Task: estimate the r2SCAN meta-GGA result for TaNbN2 (P-3m1) (+1.5% biaxial strain in the (11-20) plane, other dimensions held) (remark: doubtful).
Answer: mean magnitude of the group velocity on the Fermi surface 4.406 10⁵ m/s